DFT results

compound  space group  method  density [g/cm³]  energy above competing phases [meV/atom]  cohesive energy [eV/atom]  states at Fermi level [per eV per atom]
Pd₆Au₂Al  #12  r2SCAN meta-GGA  12.77  5  4.24  0.52
Fe3Zn2  P-1  r2SCAN meta-GGA  7.93  43  3.36  0.43
Ba3Hg8Sn3  C2/m  r2SCAN meta-GGA  9.67  22  1.86  0.41
Pt₃CuAs₈  #148  r2SCAN+rVV10  9.68  48  4.32  0.31